Compound & Symmetry & Case & Functional & Remark & Result \\
\hline
molybdenum interstitial in amorphous Sc$_2$O$_3$ & - & mean over the most stable site of each cell & r2SCAN+rVV10 on r2SCAN geometries & not checked against measurements; a learned potential made the glass & transition level above valence band (+6/+5) 1.14 eV; transition level above valence band (+5/+4) 1.74 eV; transition level above valence band (+4/+3) 2.53 eV; transition level above valence band (+3/0) 3.62 eV \\
alpha-cristobalite SiO$_2$ (101) surface carrying 4.9 × 10¹⁴ single silanols/cm² & - & band of the symmetric Si-O stretch of O bonded to two Si (mixed with the symmetric Si-C stretch of CH3 bonded to Si; motion of the slab's own bonds; one mode per cell) at the reacting site after the step O-H* + SiMe2(NMe2)2 → O-SiMe2(NMe2)* + HNMe2, 1.6 nm² supercell & DFT-PBEsol & such values missed their lab check in r2SCAN+rVV10; the product may have lower forms; less sure, as it couples to atoms that were held & harmonic wavenumber 705 cm-1 \\
wurtzite BeO & P63mc & B on Be's site, net spin 1 μB at charge 0 and 0 μB at charge -1 & DFT-r2SCAN & one charge is never the lowest (negative U); such barriers missed their lab check, and real ones can be far lower & classical capture barrier from the configuration-coordinate curves (electron capture at charge 0) 0.00 eV; Marcus capture barrier (electron capture at charge 0) 0.00 eV; classical capture barrier from the configuration-coordinate curves (hole capture at charge -1) 2.08 eV; Marcus capture barrier (hole capture at charge -1) 1.29 eV \\
near-interfacial V_O defect with one F atom added, a-Al$_2$O$_3$ on a-SiO$_2$ & - & d$_{int}$ = 1.2 Å (in a-Al$_2$O$_3$, from interface #2) & DFT-r2SCAN & one site in one model; a lower structure may be missing; not checked against measurements & binding energy (positive if bound) relative to interstitial F 4.7 Å into the amorphous SiO2 (Fermi level at the VBM of amorphous Al2O3) 2.94 eV; binding energy (positive if bound) relative to interstitial F 4.7 Å into the amorphous SiO2 (Fermi level at mid-gap of amorphous Al2O3) 2.94 eV \\
Pt(PF$_3$)* on Si-terminated PtSi(011) (b < a < c) at a preadsorbed Pt coverage of 12.7 nm⁻² & - & 1.58 nm² surface supercell & rev-vdW-DF2 & this method missed its lab check on clean surfaces; the surface itself rearranges; the layer rearranges into a lower form than its reference; an adsorbed state may be short-lived; the layer is metastable & formation energy (against Pt(s), HF(g), PH3(g) and H2(g)) -2.90 eV; change in adsorption energy from the clean surface (positive if weaker) -0.13 eV \\
amorphous In-Zn-O with In:Zn = 2:1 & - & In atom (bonded to 5 O at 2.05 to 2.22 Å), pristine structure from quench run 8 & HSE06 on r2SCAN geometries & such values missed their lab check, which had only other elements; a learned potential made the glass & quadrupole coupling C_Q of ¹¹⁵In 268 MHz \\
Si(110) covered with hydrogen except at the reacting site & - & band of the bend of SiH bonded to Ge and two Si (mixed with the bend of SiH bonded to three Si; 2 modes per cell) at the reacting site after the step SiHCl3(g) → SiHCl2* + Cl* (at two bonded surface atoms (bare Ge and bare Ge)), 1.3 nm² supercell & DFT-PBEsol & not checked against measurements; the product may have lower forms & infrared intensity (per cell, field normal to the surface) 1.6 km/mol \\
interstitial H in non-crystalline In-Sc oxide of metal ratio In:Sc = 5:1 & - & average over sites & HISS & a learned potential made the glass; leaves out levels buried in the valence band, so may be too shallow & filled Kohn-Sham level of H relative to the conduction band minimum (charge -1) -2.79 eV \\
MoOCl$_4$/SiCl$_4$/H$_2$ thermal ALD of MoSi$_2$ on Mo/Si-terminated tetragonal MoSi$_2$(110) & - & doses: 10 Pa for 2 s then 100 Pa for 10 s then 100 Pa for 10 s, with 5 s purges & a mean-field microkinetic model on rev-vdW-DF2 (worse than guessing on published processes) & this model missed its lab check; no growth of MoSi2, with solid SiO2 favoured; that may be false, as this functional puts deposition too far uphill & net Mo growth per cycle (100 °C) 0.00 atoms/nm²; net Si growth per cycle (100 °C) 0.00 atoms/nm²; net Mo growth per cycle (200 °C) 0.00 atoms/nm²; net Si growth per cycle (200 °C) 0.00 atoms/nm²; net Mo growth per cycle (300 °C) 0.00 atoms/nm²; net Si growth per cycle (300 °C) 0.00 atoms/nm² \\
wurtzite AlN(0001) thin-film capacitor with its top and bottom Pt(111) electrodes shorted together & - & 8 cation planes thick, fcc Pt strained to fit the film, abrupt single-domain model, with 2/3 N added for each outermost cation at its top interface, polarized toward the top interface, at the interface that the polarization points away from & r2SCAN+rVV10 & not checked against measurements; an electrode reconstructed & distance from the film's outermost cations to the electrode's first plane 2.63 Å; buckling of the electrode's first plane 0.34 Å; Bader charge of the nearer half of the electrode 1.22 e/nm²; mean Bader charge of the film's outermost N -1.95 e; greatest height of the film's N beyond its outermost cations 0.52 Å \\
reaction HfH(cyclo[CCHCHCHCH])CpCl* → HfHCpCl* + cyclo[CCHCHCHCH]* on Hf/N-terminated HfN(100) & - & - & optB88-vdW//rev-vdW-DF2 & the same calculation in rev-vdW-DF2 missed its lab check & activation barrier from the adsorbed reactant 1.58 eV \\
amorphous In-Ga-Zn oxide (In:Ga:Zn = 2:1:3) & - & O atom (neighbours Zn at 1.91 Å (which has 4 O), Zn at 1.93 Å (4 O), Zn at 1.96 Å (4 O); 3.11 Å from the defect) at an O vacancy (charge +2; the missing O was bonded to 2 In and 2 Zn; nearest metals Zn at 1.8 Å, In at 2.6 Å, Zn at 2.6 Å, In at 2.7 Å and In at 3.4 Å) & LAK ΔSCF on r2SCAN geometries & not checked against measurements; a learned potential made the glass; includes a lasting rearrangement of the glass; without the cell's charged background, about 0.2 eV higher per unit of positive charge & core-level O 1s binding-energy shift (relative to its element's mean in the defect-free film) -0.61 eV \\
ZB indium phosphide & - & Na$_{In}$, overall spin moment 1 μB when the defect charge is -1, 0 μB when it is -2 & DFT-HSE06 & from an extrapolated curve; such barriers missed their lab check, and real ones can be far lower & classical capture barrier from the configuration-coordinate curves (electron capture at charge -1) 0.23 eV; Marcus capture barrier (electron capture at charge -1) 0.24 eV; classical capture barrier from the configuration-coordinate curves (hole capture at charge -2) 0.07 eV; Marcus capture barrier (hole capture at charge -2) 0.04 eV \\
ordered Hf$_{0.5}$Zr$_{0.5}$O$_2$ & Pc & Ti$_{Hf}$-Y$_{Zr}$, polar orthorhombic phase, Hf and Zr in alternate (001) planes, charge 0, spin 1/2, about C1 symmetry, nucleus: O with 1 Ti at 2.03 Å, 1 Hf at 2.11 Å, 1 O at 2.23 Å and 1 Y at 2.38 Å, with the most spin & DFT-HSE06 & a lower, rearranged state exists & principal ¹⁷O hyperfine value (smallest in size) 15.1 MHz; principal ¹⁷O hyperfine value (middle in size) 17.4 MHz; principal ¹⁷O hyperfine value (largest in size) -219 MHz; core-polarization part of the isotropic ¹⁷O hyperfine coupling 68.0 MHz \\
niobium disilicide & P6$_2$22 & migration of the phosphorus interstitial, kick-out path (P onto the Si site, Si ejected), highest saddle for diffusion in 3D, P bonded to 4 Si and 4 Nb, with off-lattice host Si & DFT-r2SCAN & - & shortest P-Si distance 2.21 Å; shortest P-Nb distance 2.51 Å; distance of P from the nearest ideal Si site (a vacated one) 1.48 Å \\
a-SiOCN containing 11 at.% H (Si$_{40}$O$_{40}$N$_{18}$C$_{10}$H$_{14}$ cell) & - & reaction Si-C + HCl → Si-Cl + H-C of one molecule with one Si-C bond, local environment of one typical 2.02 Å bond: 2 O and 2 C around the attacked Si, 4 Si around the leaving C, whose remaining bonds make 100°, 110° and 122° with that bond & r2SCAN+rVV10 & not checked against measurements; the glass is a bond-switching model & energy of the molecule beside the bond before it reacts (relative to the free gas and the empty glass) -0.43 eV \\
indium gallium zinc oxide & R3m & As$_{Zn}$, ordered model, q = +3, n$_{def}$ = 1×10²⁰ cm⁻³, without phonon-carrier scattering & PBEsol (partly with r2SCAN force constants) + T-matrix and Boltzmann transport & the same calculation in r2SCAN missed its lab check on dopants that give free carriers; the defect's scattering is probably a little low; the real, disordered material conducts heat much less well & mean phonon-defect scattering rate from the force-constant change alone (0.5 THz) 0.082 ns⁻¹; mean phonon-defect scattering rate from the force-constant change alone (1 THz) 1.8 ns⁻¹ \\
clean RuAl(110) surface & - & ordered monolayer of the phosphonic acid C6H6F9O3P (R-PO(OH)2 → RPO3H* + ½ H2, R = 1H,1H,2H,2H-perfluorohexyl), coverage 2.66 molecules nm⁻², 1 per surface cell & r2SCAN+rVV10 on rev-vdW-DF2 geometries & not checked against measurements; r2SCAN+rVV10's magnetism here may be an artefact & reaction energy per molecule (from the uncoated surface and the gas, negative if favourable) -2.29 eV; work function of the uncoated surface 4.81 eV \\
α-PdCl2(110) & - & reaction Pd(NMe3)2* + 2 Cl* → Pd vacancy + PdCl2(NMe3)2(g) at a top Pd atom (originally bonded to 4 Cl), 1.55 nm² cell & HSE06-D3(BJ)//r2SCAN+rVV10 & not checked against measurements; a state may be metastable & desorption energy of the etch product 2.84 eV \\
CuAl2 & I4/mcm & randomly placed Mo atoms on Al sites, 6.2 per 100 lattice sites, or 9% of the Al sites & DFT-PBEsol & - & shortest distance from Mo to the nearest Mo 2.28 Å; shortest distance from Mo to the nearest Cu 2.58 Å; shortest distance from Mo to the nearest Al 2.51 Å; shortest distance from Cu to the nearest Cu 2.31 Å; shortest distance from Cu to the nearest Al 2.38 Å; shortest distance from Al to the nearest Al 2.57 Å \\
chlorine-passivated germanium (001) surface with 2×1 periodicity & - & reaction GeH4(g) + Cl* → GeH3* + HCl(g) (exchange with a surface group; the two bonds swap partners) at a surface Sn atom next to Ge, surface cell area 2.56 nm² & transition-state theory on rev-vdW-DF2//r2SCAN+rVV10 & not checked against measurements & log10 of the rate of crossing the barrier in s⁻¹ (from the gas at 1 Torr, per free site, 300 °C) -7.6; log10 of the rate of crossing the barrier in s⁻¹ (from the gas at 1 Torr, per free site, 400 °C) -6.0; log10 of the rate of crossing the barrier in s⁻¹ (from the gas at 1 Torr, per free site, 500 °C) -4.8 \\
NbC & Fm-3m & O migration by the interstitial mechanism, at rest O takes a site of C and pushes that atom out & PBEsol + harmonic transition-state theory on rescaled r2SCAN geometries and vibrations & not checked against measurements; most of the impurity would be trapped at vacancies, so a measured diffusivity would be lower; reaching this path from the most stable site may cost more & log10 of the diffusivity in m²/s (100 °C) -26.9; log10 of the diffusivity in m²/s (400 °C) -18.4; log10 of the diffusivity in m²/s (800 °C) -14.5; activation energy of diffusion (Arrhenius slope at 400 °C) 1.40 eV; log10 of the diffusion prefactor D0 in m²/s (400 °C) -7.9 \\
ruthenium monosilicide & Pm$\bar{3}$m & relaxed (110)[001] shear, constant hydrostatic P = 8 GPa, stress and strain measured from the pressurized state & DFT-r2SCAN & past the first instability in r2SCAN & lowest phonon frequency (over a small supercell's wavevectors without the translations, negative if imaginary, at 14% shear strain) -1.80 THz; lowest phonon frequency (over a small supercell's wavevectors without the translations, negative if imaginary, at 24.5% shear strain) -4.62 THz \\
wurtzite zinc oxide & - & Ag$_{Zn}$-S$_{O}$, charge 0, spin 1/2, about C3v symmetry, nucleus: Zn with 4 O at 1.97 to 2.02 Å, 4.69 Å from the atom with the most spin & PBEsol on HSE06 geometries & - & quadrupole coupling eQVzz/h of ⁶⁷Zn 6.81 MHz; net spin on the atom (in its Voronoi cell) 0.006 electrons \\